Computed values

## CaPdF5 in C2/c
r2SCAN results
remark: has imaginary modes
most imaginary phonon frequency: -24 cm-1
highest phonon frequency: 670 cm-1
highest longitudinal phonon frequency at gamma: 670 cm-1

## monoclinic Gd4Ga2O9 in P21/c, at 300 kelvin
r2SCAN results
frequency below which heat is carried (50%): 34 cm-1
frequency below which heat is carried (90%): 89 cm-1

## apatite-type Sr5V3O12F
r2SCAN results
mean on site force constant (Sr): 109 N/m
mean on site force constant (V): 841 N/m
mean on site force constant (O): 233 N/m
mean on site force constant (F): 61 N/m

## triclinic Te2O3F2 in P-1, at 300 kelvin
r2SCAN+rVV10 results
frequency below which heat is carried (50%): 45 cm-1
frequency below which heat is carried (90%): 214 cm-1